compound & symmetry & system & method & typical nearest-neighbour O–O separation [Å] & typical shortest O–Ti distance for each O atom [Å] & typical shortest O–Al distance for each O atom [Å] & typical nearest-neighbour Ti–Ti separation [Å] & typical shortest Ti–Al distance for each Ti atom [Å] & typical nearest-neighbour Al–Al separation [Å] \\
\hline
Al3Ti & I4/mmm & randomly placed interstitial O atoms, D022 structure, 12.0 per 100 lattice sites & DFT (PBEsol) & 2.61 & 2.12 & 1.83 & 3.75 & 2.67 & 2.70 \\